First-principles data

compound  case  functional  remark  result
interstitial H near the interfaces of HfO₂ on an interfacial SiO₂ layer on Si(001)  2.8 Å into the amorphous SiO2 from interface 3, the second interface of SiO2 with HfO2, bonded to 1 O at charge +1, bonded to 1 Si at charge -1, Fermi level at the VBM of Si, against H2 molecules  DFT-r2SCAN  one site in one model; not checked against measurements  E^f (q = +1) 0.24 eV
Cl interstitial in an amorphous In-Ga mixed oxide (In:Ga = 1:1 by moles of metal)  site-averaged, Fermi level at the conduction band minimum (n-type limit), ½Cl₂ reference  HSE06 (relaxed in HSE06)  a learned potential made the glass; not checked against measurements  defect formation energy E^f[X^q] for q = -1 -0.49 eV
an O vacancy in amorphous In-Ta oxide (In:Ta = 5:1)  mean over 4 sites with 3 In around the O site, Fermi level at the conduction band minimum, against ½O2  DFT-HSE06  a learned potential made the glass; not checked against measurements; single trapped electrons weren't searched, and may be lower in hybrids  defect formation energy E^f[X^q] for q = +2 3.05 eV
vacant In site close to the coherent, pseudomorphic In₀.₅Ga₀.₅As/InP(001) interface  5.1 Å into the In0.5Ga0.5As from interface 1, at a site bonded to 4 As, Fermi level at the VBM of In0.5Ga0.5As, against tetragonal In  HISS  one site in one model; a hybrid's energy for a metal is a doubtful reference; not checked against measurements  E^f (q = -1) 4.63 eV; E^f (q = -2) 5.16 eV; E^f (q = -3) 5.96 eV
SiOC(CH3)(CHC(CH3)(O)) adsorbed on Sc/Si-terminated ScSi(010) (axes c < a < b)  -  rev-vdW-DF2  this method missed its lab check  formation energy relative to CH₄(g), H₂O(g), SiH₄(g) and H₂(g) 2.39 eV
Nb on Hf's site near the interface of monoclinic HfO2(001) on amorphous SiO2  1.0 Å into the monoclinic HfO2 from interface 2, at a site bonded to 7 O, Fermi level at the VBM of monoclinic HfO2, against bcc Nb and hcp Hf  DFT-r2SCAN  one site in one model; not checked against measurements  E^f (q = +1) 0.03 eV; E^f (q = 0) 3.51 eV; E^f (q = -1) 7.84 eV
vacant O site near the interface of (001)-oriented monoclinic ZrO₂ on amorphous SiO₂  2.6 Å into the monoclinic ZrO2 from interface 2, at a site bonded to 4 Zr, Fermi level at the VBM of monoclinic ZrO2, against O2 molecules  HISS  one site in one model; not checked against measurements  E^f (q = +2) -2.39 eV; E^f (q = +1) 1.99 eV; E^f (q = 0) 6.57 eV
a Ge vacancy near the interface of HfO2 on Ge(001)  7.5 Å into the Ge from interface 1, the upper (001) face of Ge against HfO2, at a site bonded to 4 Ge, Fermi level at the VBM of Ge, against Ge  DFT-HSE06  one site in one model; not converged with the cell's size; an unsure charge correction; not checked against measurements  E^f (q = -4) 5.10 eV
substitutional F on the O site in amorphous Ga-Zn-O (Ga:Zn = 5:1)  on a threefold O site with Ga (1.81, 1.92 Å) and Zn (2.02 Å) neighbors in the defect-free host, Fermi energy at the conduction band edge, with respect to ½F₂ and ½O₂  HISS  a learned potential made the glass; not checked against measurements; one site in one model  defect formation energy E^f[X^q] for q = +1 -0.11 eV
SiH₂CH₃ adsorbed on the Ni/Si-terminated (111) surface of NiSi at an acetylacetonate precoverage of 1.9 nm⁻²  1.54 nm² cell, acac: acetylacetonate  rev-vdW-DF2  this method missed its lab check on clean surfaces  formation energy relative to CH₄(g), SiH₄(g) and H₂(g) -0.56 eV
interstitial O near the interface of amorphous HfO2 on amorphous InGaZn4O7  1.0 Å into the amorphous InGaZn4O7 from interface 2, bonded to 2 O at charge +2, bonded to 2 Hf + 1 Zn at charge -2, Fermi level at the VBM of amorphous InGaZn4O7, against O2 molecules  DFT-r2SCAN  one site in one model; the defect moves or rebonds away from this site; not checked against measurements  E^f (q = 0) 0.63 eV
interstitial H near the interface of amorphous SiO2 on β-Ga2O3(-201)  5.2 Å into the β-Ga2O3 from interface 2, bonded to 1 O at charge +1, bonded to 2 Ga at charge -1, Fermi level at the VBM of β-Ga2O3, against H2 molecules  DFT-r2SCAN  one site in one model; its depth differs with its charge; not checked against measurements  E^f (q = +1) -1.92 eV